Relaxed structures from a DFT study of Au on Al's site in Al7BN8 (Cm)

They can include metastable forms and reference structures, such as a clean host or a free molecule. Learned potentials proposed many of the starting structures, and made any amorphous part.

A periodic cell (Al41AuB6N48, charge +2, atomic moments summing to 1.5 μB), relaxed in r2SCAN with forces of up to 0.15 eV/Å left:
96
Lattice="9.7657 0 0.0055 4.8829 -9.1373 0.0027 -0.0177 0 -10.5579" pbc="T T T"
N 8.104 -9.135 -10.522
Al 14.554 -9.134 -10.505
Al 5.016 -6.107 -10.54
N 12.903 -6.093 -10.535
N 8.019 -3.042 -10.537
Al 9.897 -3.025 -10.537
N 7.682 0.001 -10.269
N 5.49 -7.652 -9.628
Al 7.384 -7.628 -9.622
Al 2.486 -4.589 -9.648
N 5.493 -4.564 -9.64
N 10.375 -4.568 -9.638
Al 7.369 -4.546 -9.645
Al 2.499 -1.505 -9.625
N 10.368 -1.481 -9.624
Al 12.293 -7.464 -9.481
N 10.4 -7.339 -9.494
N 5.516 -1.793 -9.497
Al 7.41 -1.67 -9.483
Al 4.951 -4.586 -7.859
Al 9.835 -4.546 -7.856
N 7.899 -7.741 -7.784
Al 4.978 -7.596 -7.829
Al 9.784 -7.604 -7.762
N 3.038 -4.687 -7.808
N 7.922 -4.448 -7.806
Al 4.901 -1.529 -7.765
Al 9.859 -1.535 -7.825
N 3.016 -1.394 -7.787
N 12.827 -7.439 -7.703
N 7.942 -1.696 -7.706
N 5.704 -9.134 -7.003
B 7.319 -9.136 -6.984
N 10.429 -9.135 -7.008
Al 12.275 -9.136 -6.986
N 5.548 -6.08 -6.985
Al 7.377 -6.075 -6.972
N 10.596 -6.068 -7.002
B 12.242 -6.07 -6.964
Al 2.493 -3.059 -6.974
N 5.713 -3.064 -7.004
B 7.358 -3.066 -6.967
N 10.43 -3.051 -6.982
N 7.867 -9.136 -5.402
N 12.756 -6.054 -5.388
N 7.872 -3.081 -5.391
Al 5.002 -9.134 -5.26
Al 9.76 -9.135 -5.284
N 12.894 -9.135 -5.262
Al 4.887 -6.086 -5.274
Al 9.885 -6.058 -5.258
Al 5.002 -3.075 -5.261
N 3.136 -3.043 -5.252
Al 9.77 -3.047 -5.271
N 8.019 -6.09 -5.25
Al 12.259 -7.612 -4.451
Al 7.376 -1.522 -4.454
N 5.494 -7.593 -4.361
Al 7.367 -7.585 -4.389
N 10.381 -7.621 -4.395
Al 7.375 -4.612 -4.354
Al 2.493 -4.523 -4.357
Al 2.483 -1.549 -4.392
N 5.498 -1.511 -4.398
N 10.377 -1.539 -4.359
N 5.498 -4.598 -4.346
N 10.382 -4.535 -4.343
Al 9.782 -7.531 -2.651
Al 4.899 -1.601 -2.653
N 12.817 -7.771 -2.589
Al 4.99 -7.628 -2.588
Al 4.953 -4.566 -2.583
Al 9.836 -4.567 -2.58
Al 9.875 -1.504 -2.586
N 7.936 -1.365 -2.591
N 7.899 -7.491 -2.528
N 7.917 -4.686 -2.508
N 3.035 -4.449 -2.51
N 3.015 -1.644 -2.532
B 7.314 -0.001 -2.262
N 10.676 -9.134 -2.081
N 5.523 -9.135 -1.659
N 5.7 -6.09 -1.74
B 7.323 -6.077 -1.72
N 10.426 -6.099 -1.72
Al 12.266 -6.109 -1.699
B 2.44 -3.058 -1.723
N 5.542 -3.032 -1.722
Al 7.382 -3.027 -1.701
N 10.582 -3.041 -1.737
Al 2.507 0.001 -1.708
N 7.851 -6.094 -0.131
N 2.967 -3.041 -0.134
Au 10.269 -9.135 0.003
Al 9.725 -6.008 -0.032
Al 4.84 -3.124 -0.034

A periodic cell (Al41AuB6N48, charge +4), relaxed in r2SCAN with forces of up to 0.66 eV/Å left:
96
Lattice="9.7657 0 0.0055 4.8829 -9.1373 0.0027 -0.0177 0 -10.5579" pbc="T T T"
Al 5.054 -9.067 -10.517
Al 4.997 -6.062 -10.494
Al 9.742 -6.14 -10.532
N 12.901 -6.1 -10.509
N 8.005 -3.062 -10.535
Al 9.896 -3.141 -10.538
N 2.891 -0.088 -10.46
Au 4.938 -0.455 -9.874
N 5.513 -7.585 -9.576
Al 7.379 -7.611 -9.568
N 10.429 -7.564 -9.556
Al 12.29 -7.581 -9.613
Al 12.213 -4.667 -9.588
N 10.346 -4.641 -9.604
N 5.462 -4.463 -9.627
Al 7.35 -4.517 -9.615
Al 2.363 -1.594 -9.572
Al 8.053 -1.527 -9.615
N 10.202 -1.532 -9.578
Al 4.941 -7.582 -7.808
Al 9.841 -7.596 -7.796
N 12.8 -7.504 -7.768
N 3.022 -4.719 -7.775
Al 4.927 -4.578 -7.848
Al 9.807 -4.565 -7.831
N 7.895 -4.419 -7.779
N 7.915 -1.641 -7.757
N 2.946 -1.44 -7.758
N 7.923 -7.739 -7.749
Al 9.865 -1.527 -7.718
Al 4.805 -1.512 -7.6
N 5.702 -9.108 -6.972
N 5.534 -6.064 -6.973
Al 7.37 -6.068 -6.953
N 10.591 -6.076 -6.99
B 12.207 -6.094 -6.967
B 7.332 -3.05 -6.995
N 5.693 -3.028 -7.037
B 7.305 -9.082 -6.947
N 10.408 -9.133 -6.941
Al 12.252 -9.13 -6.949
Al 2.467 -3.12 -6.931
N 10.407 -3.073 -6.946
N 7.853 -9.132 -5.378
N 12.732 -6.092 -5.363
N 7.827 -3.044 -5.374
Al 4.854 -6.081 -5.27
Al 9.903 -6.056 -5.27
Al 5.038 -3.086 -5.273
Al 4.974 -9.121 -5.229
Al 9.745 -9.113 -5.219
N 12.877 -9.133 -5.224
N 8.026 -6.087 -5.23
Al 9.722 -3.066 -5.246
N 3.156 -3.05 -5.226
N 5.473 -7.575 -4.354
Al 7.326 -7.572 -4.399
N 10.388 -7.607 -4.352
Al 2.429 -1.554 -4.426
N 5.503 -1.508 -4.35
N 10.344 -1.55 -4.362
Al 12.275 -7.645 -4.339
N 5.49 -4.597 -4.327
Al 7.372 -4.607 -4.343
Al 2.486 -4.544 -4.343
N 10.37 -4.538 -4.319
Al 7.399 -1.481 -4.343
Al 4.704 -1.899 -2.794
Al 9.633 -7.322 -2.738
Al 5.054 -7.595 -2.573
Al 4.954 -4.633 -2.562
Al 9.823 -4.563 -2.558
Al 9.94 -1.545 -2.574
N 12.885 -7.793 -2.466
N 7.832 -7.469 -2.516
N 7.909 -4.685 -2.489
N 3.036 -4.463 -2.49
N 2.935 -1.684 -2.537
N 8.009 -1.353 -2.467
N 10.196 -9.032 -2.051
B 12.868 -9.128 -1.701
N 5.712 -6.082 -1.68
B 7.307 -6.058 -1.664
N 10.428 -6.104 -1.698
Al 12.278 -6.127 -1.662
B 2.393 -3.127 -1.699
N 5.519 -3.062 -1.705
N 10.58 -3.078 -1.712
Al 7.383 -3.031 -1.679
N 0.69 -0.002 -1.71
Al 2.525 -0.015 -1.718
N 5.856 -0.523 -1.254
N 12.92 -9.102 -0.146
N 7.863 -6.096 -0.093
N 2.873 -3.092 -0.099
Al 4.735 -3.104 -0.049

A periodic cell (Al41AuB6N48, charge +4, atomic moments summing to 1.3 μB), relaxed in r2SCAN with forces of up to 0.36 eV/Å left:
96
Lattice="9.7657 0 0.0055 4.8829 -9.1373 0.0027 -0.0177 0 -10.5579" pbc="T T T"
Al 5.037 -9.106 -10.501
Al 4.995 -6.084 -10.489
Al 9.712 -6.133 -10.549
N 12.888 -6.103 -10.505
Al 9.879 -3.102 -10.511
N 7.987 -3.048 -10.52
N 2.978 -0.034 -10.467
Au 5.069 -0.613 -9.863
N 5.509 -7.605 -9.579
Al 7.379 -7.613 -9.573
N 10.402 -7.583 -9.559
Al 12.301 -7.595 -9.613
Al 12.213 -4.655 -9.589
N 10.343 -4.646 -9.617
N 5.468 -4.493 -9.618
Al 7.352 -4.525 -9.608
Al 2.412 -1.556 -9.58
Al 7.723 -1.515 -9.614
N 10.288 -1.534 -9.582
Al 4.946 -7.59 -7.809
Al 9.812 -7.629 -7.779
N 12.798 -7.504 -7.772
N 3.019 -4.724 -7.774
Al 4.925 -4.583 -7.841
Al 9.809 -4.566 -7.837
N 7.898 -4.423 -7.774
N 7.912 -1.637 -7.761
Al 9.855 -1.531 -7.765
N 2.988 -1.444 -7.763
N 7.909 -7.74 -7.744
Al 4.846 -1.514 -7.597
N 5.699 -9.119 -6.975
N 5.53 -6.071 -6.97
N 10.585 -6.092 -7.01
B 12.207 -6.1 -6.981
B 7.331 -3.059 -6.981
N 10.406 -3.069 -6.959
N 5.7 -3.043 -7.02
B 7.301 -9.076 -6.946
N 10.411 -9.13 -6.908
Al 12.252 -9.127 -6.942
Al 7.366 -6.068 -6.949
Al 2.471 -3.109 -6.943
N 7.847 -9.127 -5.375
N 12.725 -6.093 -5.366
N 7.834 -3.045 -5.374
Al 4.849 -6.085 -5.27
Al 9.907 -6.056 -5.275
Al 5.035 -3.088 -5.263
Al 9.73 -3.059 -5.255
Al 4.976 -9.13 -5.231
Al 9.74 -9.112 -5.202
N 12.879 -9.133 -5.222
N 8.029 -6.086 -5.232
N 3.154 -3.05 -5.231
N 5.462 -7.579 -4.354
Al 7.312 -7.566 -4.403
Al 2.434 -1.553 -4.425
N 10.351 -1.552 -4.359
N 10.386 -7.604 -4.341
Al 12.276 -7.645 -4.335
N 5.495 -4.604 -4.33
Al 7.379 -4.606 -4.343
Al 2.488 -4.542 -4.346
N 10.373 -4.536 -4.324
N 5.503 -1.508 -4.339
Al 7.402 -1.484 -4.343
Al 9.596 -7.271 -2.755
Al 4.707 -1.903 -2.783
Al 5.056 -7.602 -2.566
Al 4.954 -4.63 -2.573
Al 9.836 -4.549 -2.556
Al 9.956 -1.538 -2.568
N 12.882 -7.799 -2.461
N 7.804 -7.444 -2.525
N 7.917 -4.679 -2.488
N 3.038 -4.46 -2.488
N 2.938 -1.673 -2.531
N 8.027 -1.357 -2.474
N 10.127 -8.957 -2.019
Al 7.422 -9.129 -1.701
B 12.853 -9.134 -1.705
N 5.698 -6.074 -1.679
B 7.295 -6.053 -1.672
N 10.427 -6.097 -1.696
Al 12.276 -6.126 -1.664
B 2.402 -3.109 -1.69
N 5.536 -3.065 -1.705
N 10.586 -3.071 -1.693
Al 7.4 -3.03 -1.684
N 0.702 0 -1.695
N 5.915 -0.482 -1.374
N 12.91 -9.111 -0.145
N 7.846 -6.086 -0.096
N 2.918 -3.078 -0.097
Al 4.774 -3.143 -0.049

A periodic cell (Al41AuB6N48, charge -2), relaxed in r2SCAN with forces of up to 0.29 eV/Å left:
96
Lattice="9.7657 0 0.0055 4.8829 -9.1373 0.0027 -0.0177 0 -10.5579" pbc="T T T"
Al 4.974 -6.09 -10.54
Al 9.751 -6.118 -10.541
N 12.881 -6.092 -10.543
N 8 -3.051 -10.545
Al 9.858 -3.051 -10.536
Al 4.868 -3.024 -10.544
N 2.673 -0.003 -10.443
Al 12.232 -7.604 -9.661
Al 2.467 -4.616 -9.657
Al 7.35 -4.527 -9.655
Al 7.349 -1.538 -9.664
N 5.424 -7.599 -9.602
Al 7.305 -7.605 -9.596
N 5.475 -4.566 -9.642
N 10.357 -4.575 -9.639
Al 2.421 -1.538 -9.598
N 10.307 -1.54 -9.599
N 10.425 -7.44 -9.524
N 5.542 -1.701 -9.527
Al 4.943 -4.572 -7.868
Al 9.826 -4.569 -7.865
Al 4.946 -1.514 -7.852
N 7.898 -7.734 -7.769
Al 4.917 -7.596 -7.841
Al 9.828 -7.627 -7.849
N 12.787 -7.494 -7.77
N 3.021 -4.697 -7.806
N 7.905 -4.447 -7.804
N 7.903 -1.65 -7.773
Al 9.799 -1.545 -7.838
N 3.017 -1.411 -7.772
N 5.527 -6.082 -6.989
Al 7.368 -6.084 -6.974
N 10.576 -6.077 -6.98
B 12.197 -6.104 -6.987
Al 2.484 -3.06 -6.977
N 5.693 -3.063 -6.983
N 10.409 -3.058 -6.985
B 7.315 -3.04 -6.99
N 0.804 -0.001 -7.016
B 2.44 -0.004 -6.994
N 5.524 -0.001 -6.97
Al 7.36 -0.004 -6.97
N 12.74 -6.093 -5.385
N 7.857 -3.052 -5.388
N 2.98 -0.004 -5.393
Al 4.871 -6.093 -5.275
N 8.011 -6.078 -5.255
N 3.128 -3.065 -5.258
Al 9.753 -3.05 -5.272
Al 0.119 -0.002 -5.257
Al 4.88 -0.003 -5.258
Al 9.884 -6.082 -5.243
Al 5.002 -3.059 -5.245
N 8.004 -0.003 -5.239
N 5.511 -7.587 -4.385
Al 7.384 -7.579 -4.375
N 10.358 -7.621 -4.355
Al 7.372 -4.601 -4.354
Al 2.489 -4.543 -4.357
Al 2.501 -1.564 -4.378
N 10.394 -1.554 -4.383
N 5.476 -1.52 -4.357
Al 12.245 -7.645 -4.347
N 5.492 -4.605 -4.344
N 10.374 -4.537 -4.34
Al 7.363 -1.499 -4.349
N 12.891 -7.687 -2.554
Al 5.002 -7.614 -2.598
Al 4.955 -4.554 -2.566
Al 9.838 -4.587 -2.563
N 8.011 -1.46 -2.557
Al 9.886 -1.528 -2.596
Al 9.839 -7.633 -2.529
N 7.894 -7.47 -2.546
N 7.925 -4.698 -2.519
N 3.042 -4.447 -2.522
N 3.012 -1.673 -2.55
Al 4.957 -1.508 -2.531
N 5.979 -0.001 -2.058
N 0.658 -0.002 -1.767
B 7.453 -0.002 -1.768
N 5.717 -6.085 -1.733
B 7.337 -6.098 -1.716
N 10.437 -6.089 -1.713
Al 12.278 -6.102 -1.706
N 5.554 -3.052 -1.715
N 10.6 -3.055 -1.729
B 2.454 -3.046 -1.718
Al 7.395 -3.042 -1.708
Al 2.512 -0.003 -1.687
Au 4.749 -0.001 -0.374
N 7.93 -0.003 -0.15
N 7.859 -6.089 -0.114
N 2.977 -3.055 -0.116
Al 0.079 -0.001 -0.003

A periodic cell (Al41AuB6N48, charge -1, atomic moments summing to 0.7 μB), relaxed in r2SCAN with forces of up to 0.21 eV/Å left:
96
Lattice="9.7657 0 0.0055 4.8829 -9.1373 0.0027 -0.0177 0 -10.5579" pbc="T T T"
Al 0.027 -0.002 -10.551
Al 4.975 -6.092 -10.542
N 12.881 -6.089 -10.547
N 7.999 -3.054 -10.549
Al 9.858 -3.049 -10.538
N 2.711 -0.003 -10.421
Al 12.241 -7.596 -9.667
Al 2.466 -4.615 -9.653
Al 7.35 -4.528 -9.651
Al 7.358 -1.547 -9.67
N 5.417 -7.607 -9.607
Al 7.288 -7.595 -9.584
N 10.409 -7.43 -9.553
N 5.475 -4.57 -9.639
N 10.358 -4.57 -9.636
N 5.525 -1.711 -9.557
Al 2.406 -1.548 -9.587
N 10.3 -1.533 -9.603
Al 9.816 -7.623 -7.85
Al 4.94 -4.58 -7.865
Al 9.823 -4.561 -7.862
Al 4.934 -1.518 -7.853
N 7.896 -7.734 -7.771
Al 4.914 -7.596 -7.84
N 12.778 -7.492 -7.783
N 3.019 -4.696 -7.805
N 7.903 -4.448 -7.803
N 7.894 -1.652 -7.786
Al 9.796 -1.544 -7.836
N 3.015 -1.41 -7.774
N 5.528 -6.086 -6.987
Al 7.369 -6.085 -6.967
N 10.577 -6.079 -6.995
B 12.2 -6.101 -6.995
Al 2.485 -3.058 -6.969
N 5.694 -3.06 -6.998
N 10.411 -3.054 -6.984
B 7.317 -3.043 -6.997
N 0.802 -0.001 -7.015
B 2.436 -0.003 -6.995
N 5.52 -0.001 -6.99
Al 7.358 -0.004 -6.979
N 12.744 -6.092 -5.392
N 7.861 -3.052 -5.395
N 2.981 -0.003 -5.395
Al 4.876 -6.094 -5.274
Al 9.892 -6.084 -5.25
Al 5.01 -3.058 -5.252
Al 9.759 -3.049 -5.271
Al 0.128 -0.002 -5.256
Al 4.88 -0.002 -5.272
N 8.013 -0.003 -5.252
N 8.017 -6.086 -5.247
N 3.136 -3.057 -5.25
N 5.517 -7.589 -4.372
Al 7.392 -7.587 -4.366
N 10.376 -7.63 -4.364
Al 12.261 -7.644 -4.362
Al 7.378 -4.602 -4.357
Al 2.495 -4.541 -4.36
Al 2.509 -1.557 -4.369
N 10.399 -1.552 -4.37
N 5.494 -1.511 -4.366
Al 7.379 -1.5 -4.364
N 5.498 -4.603 -4.35
N 10.381 -4.539 -4.347
N 12.873 -7.702 -2.551
Al 4.989 -7.615 -2.594
Al 9.86 -7.609 -2.563
Al 4.962 -4.56 -2.575
Al 9.844 -4.581 -2.572
Al 4.978 -1.532 -2.565
Al 9.873 -1.527 -2.591
N 7.992 -1.444 -2.554
N 7.922 -7.494 -2.517
N 7.93 -4.704 -2.518
N 3.048 -4.441 -2.522
N 3.039 -1.65 -2.521
N 5.938 -0.001 -1.982
B 7.443 -0.003 -1.769
N 5.719 -6.091 -1.735
B 7.34 -6.095 -1.705
N 10.437 -6.085 -1.717
Al 12.279 -6.095 -1.709
N 5.555 -3.055 -1.719
B 2.457 -3.05 -1.708
Al 7.396 -3.049 -1.712
N 10.603 -3.049 -1.731
N 0.646 -0.002 -1.746
Al 2.48 -0.004 -1.684
Au 4.76 -0.003 -0.278
N 7.856 -6.091 -0.11
N 2.973 -3.053 -0.113
N 7.908 -0.003 -0.148
Al 9.758 -6.083 0.004
Al 4.874 -3.059 0.001

A periodic cell (Al41AuB6N48, charge +1, atomic moments summing to 0.8 μB), relaxed in r2SCAN with forces of up to 0.16 eV/Å left:
96
Lattice="9.7657 0 0.0055 4.8829 -9.1373 0.0027 -0.0177 0 -10.5579" pbc="T T T"
Al 5.02 -6.117 -10.532
N 12.905 -6.109 -10.529
N 8.02 -3.037 -10.526
Al 9.9 -3.027 -10.53
N 3.221 -0.014 -10.542
Al 9.669 -0.007 -10.505
N 7.72 -0.017 -10.251
Al 2.494 -4.597 -9.652
N 5.508 -7.661 -9.626
Al 7.409 -7.647 -9.627
N 5.499 -4.572 -9.638
Al 7.376 -4.55 -9.647
N 10.381 -4.574 -9.641
Al 2.519 -1.505 -9.624
N 10.385 -1.488 -9.617
Al 12.273 -7.494 -9.483
N 10.396 -7.366 -9.48
Al 7.39 -1.664 -9.463
N 5.506 -1.778 -9.445
Al 4.962 -4.583 -7.855
Al 9.842 -4.554 -7.86
N 7.905 -7.748 -7.777
Al 4.98 -7.6 -7.832
Al 9.8 -7.611 -7.768
N 3.045 -4.685 -7.81
N 7.929 -4.457 -7.806
Al 9.861 -1.542 -7.824
N 3.019 -1.394 -7.773
N 12.83 -7.44 -7.703
N 7.948 -1.704 -7.69
Al 4.914 -1.534 -7.747
N 10.435 -9.136 -6.992
N 5.551 -6.085 -6.983
Al 7.382 -6.082 -6.975
N 10.599 -6.063 -6.999
B 12.243 -6.073 -6.966
Al 2.497 -3.061 -6.973
N 5.715 -3.077 -6.98
B 7.358 -3.065 -6.954
N 10.433 -3.058 -6.979
N 0.822 0 -7.002
B 2.443 -0.005 -6.983
Al 7.395 0 -6.986
N 12.762 -6.05 -5.389
N 7.879 -3.084 -5.383
N 2.987 0.001 -5.399
Al 5.004 -9.134 -5.256
Al 9.768 -9.132 -5.276
N 12.895 -9.134 -5.256
Al 4.891 -6.087 -5.27
Al 9.883 -6.045 -5.268
Al 5 -3.085 -5.254
Al 9.773 -3.046 -5.266
N 8.014 -6.083 -5.249
N 3.132 -3.05 -5.249
Al 12.251 -7.604 -4.454
Al 7.37 -1.525 -4.451
N 5.504 -7.593 -4.361
Al 7.375 -7.584 -4.386
N 10.377 -7.596 -4.423
Al 2.492 -1.551 -4.386
N 5.495 -1.526 -4.412
N 10.385 -1.539 -4.358
N 5.5 -4.603 -4.332
Al 7.376 -4.608 -4.345
Al 2.495 -4.528 -4.349
N 10.384 -4.53 -4.336
Al 9.799 -7.539 -2.666
Al 4.921 -1.574 -2.653
N 12.827 -7.758 -2.6
Al 4.993 -7.627 -2.588
Al 4.959 -4.559 -2.566
Al 9.84 -4.566 -2.57
Al 9.871 -1.5 -2.585
N 7.937 -1.363 -2.598
N 7.907 -7.489 -2.531
N 7.922 -4.679 -2.501
N 3.042 -4.451 -2.504
N 3.026 -1.647 -2.533
B 12.166 -9.123 -2.298
N 10.682 -9.107 -2.154
N 5.526 -9.134 -1.662
N 5.707 -6.091 -1.734
B 7.332 -6.081 -1.713
N 10.43 -6.1 -1.724
Al 12.27 -6.116 -1.695
B 2.451 -3.055 -1.715
N 5.545 -3.021 -1.713
Al 7.386 -3.014 -1.693
N 10.586 -3.036 -1.733
Al 2.513 -0.001 -1.708
N 7.864 -6.099 -0.131
N 2.983 -3.047 -0.132
Au 5.404 -0.059 -0.08
Al 9.747 -6.042 -0.022
Al 4.865 -3.098 -0.006

A periodic cell (Al41AuB6N48, charge +3, atomic moments summing to 0.8 μB), relaxed in r2SCAN with forces of up to 0.28 eV/Å left:
96
Lattice="9.7657 0 0.0055 4.8829 -9.1373 0.0027 -0.0177 0 -10.5579" pbc="T T T"
Al 5.017 -6.103 -10.549
N 12.909 -6.081 -10.545
N 8.024 -3.066 -10.542
Al 9.898 -3.044 -10.547
N 3.181 -0.014 -10.517
Au 5.275 -0.031 -10.542
Al 9.743 -0.007 -10.539
N 5.474 -7.661 -9.638
Al 7.366 -7.618 -9.619
Al 12.307 -7.495 -9.578
Al 2.48 -4.605 -9.642
N 5.489 -4.567 -9.63
N 10.368 -4.587 -9.632
Al 7.362 -4.546 -9.636
Al 7.42 -1.659 -9.563
Al 2.481 -1.535 -9.616
N 10.353 -1.489 -9.632
N 10.401 -7.378 -9.543
N 5.513 -1.784 -9.505
Al 4.942 -4.597 -7.852
Al 9.821 -4.548 -7.854
N 7.897 -7.742 -7.795
Al 4.965 -7.612 -7.835
Al 9.777 -7.62 -7.769
N 12.811 -7.487 -7.773
N 3.028 -4.705 -7.804
N 7.91 -4.442 -7.798
N 7.929 -1.658 -7.766
Al 4.893 -1.536 -7.753
Al 9.845 -1.534 -7.827
N 3.011 -1.406 -7.79
N 5.537 -6.095 -6.991
Al 7.37 -6.081 -6.971
N 10.597 -6.084 -7.022
B 12.232 -6.081 -6.989
Al 2.484 -3.07 -6.972
N 5.711 -3.063 -7.006
B 7.341 -3.066 -6.977
N 10.419 -3.051 -6.988
N 0.82 -0.002 -7.01
B 2.429 -0.011 -6.983
N 5.535 -0.004 -7.004
Al 7.382 -0.004 -6.974
N 12.74 -6.082 -5.401
N 7.858 -3.058 -5.4
N 2.977 -0.002 -5.408
Al 9.755 -9.134 -5.271
Al 4.877 -6.093 -5.278
N 8.023 -6.095 -5.255
Al 9.891 -6.073 -5.258
N 3.141 -3.044 -5.257
Al 9.759 -3.045 -5.274
Al 0.119 0.001 -5.259
N 8.013 0.001 -5.258
Al 5.008 -3.069 -5.248
N 5.49 -7.592 -4.36
Al 7.362 -7.585 -4.388
N 10.388 -7.633 -4.375
Al 12.272 -7.638 -4.391
N 5.497 -4.601 -4.354
Al 7.377 -4.61 -4.364
Al 2.496 -4.532 -4.369
N 10.383 -4.538 -4.36
Al 2.478 -1.555 -4.389
N 5.506 -1.497 -4.372
Al 7.391 -1.498 -4.391
N 10.371 -1.544 -4.357
Al 4.984 -7.618 -2.587
Al 9.779 -7.514 -2.643
Al 4.959 -4.566 -2.588
Al 9.839 -4.562 -2.594
Al 4.9 -1.606 -2.635
Al 9.864 -1.514 -2.584
N 12.827 -7.751 -2.532
N 7.902 -7.49 -2.525
N 7.921 -4.695 -2.518
N 3.04 -4.439 -2.52
N 3.021 -1.649 -2.529
N 7.936 -1.379 -2.533
N 10.662 -9.107 -1.987
B 12.272 -9.125 -1.9
N 5.709 -6.086 -1.742
B 7.32 -6.078 -1.727
N 10.428 -6.086 -1.723
Al 12.273 -6.09 -1.706
B 2.441 -3.066 -1.73
N 5.544 -3.036 -1.711
Al 7.391 -3.046 -1.706
N 10.589 -3.045 -1.74
N 0.657 0.001 -1.686
Al 2.508 -0.002 -1.735
N 7.845 -6.099 -0.126
N 2.961 -3.053 -0.127
N 7.636 -0.012 -0.086
Al 9.712 -6.002 -0.049
Al 4.829 -3.145 -0.033
